Calculated properties

clean RuAl(110), surface Ru atom (bonded to H, 6 Al and 4 Ru; level with the adsorbate-free surface's top heavy atom) beside reacted SiMe3(NHSiMe3) (split into C5H16NSi2 (on Ru) and CH3 (on Ru)), adsorbate coverage of 1.00 per nm² by r²SCAN ΔSCF on r²SCAN+rVV10 geometries (remark: its lab check passed, but had no case like this; other products may be lower) → core-level Ru 3d5/2 binding-energy shift (relative to the substrate's own line) -0.15 eV, initial-state part of the Ru 3d5/2 shift (relative to the substrate's own line) -0.08 eV, final-state (screening) part of the Ru 3d5/2 shift (relative to the substrate's own line) -0.07 eV